cubic Cr3Si in Fm-3m, no. 225, +2% equibiaxial strain in (110)
functional: PBE
remark: doubtful
magnetic moment per atom: 0.49 Bohr magnetons per atom

tetragonal CeRu2Si2 in I4/mmm, no. 139, -2% [100] uniaxial strain
functional: PBEsol
magnetic moment per atom: 0.03 Bohr magnetons per atom

FeCr2O4 in Fd-3m
functional: PBEsol
magnetic moment per atom: 0.28 Bohr magnetons per atom
experiment: saturation moment per atom 0.12 μB (spinel)

triclinic BaCo2Ge2O8 in P1, no. 1
functional: r2SCAN
magnetic moment per atom: 0.61 Bohr magnetons per atom